Calculated properties

Compound, Symmetry, Method, Modulus of elasticity in shear [GPa], E-modulus [GPa]
Pd2Te, #62, DFT-r2SCAN, 12, 34
Zr3N2, R-3c, r²SCAN+rVV10, 125, 313
O33Pb27Ti2W, #1, r²SCAN+rVV10, 21, 55
Pt2Sn, #62, DFT-r2SCAN, 39, 109
Ge2Na4Te5, #2, r²SCAN+rVV10, 12, 30
Sm2Rh3Ge, R-3m, DFT-r2SCAN, 50, 134
Ca2RuZn3, R-3m, DFT-r2SCAN, 33, 87
LuWO4, Cmmm, r²SCAN+U, 92, 241
1T-palladium disulfide, -, DFT-r2SCAN, 19, 48
Nb6RuZn, #123, DFT-r2SCAN, 44, 123
Bi2OSc4, #139, r²SCAN+rVV10, 39, 101
InLa2Ni2, #55, DFT-r2SCAN, 26, 69
η-carbide CMo3Ni3, -, DFT-r2SCAN, 122, 319
As2Ba2MnO8, #14, r²SCAN+U, 24, 65
CsNi2As2, C2/m, r²SCAN+rVV10, 26, 65
CdCsSe3Y, #63, r²SCAN+rVV10, 18, 44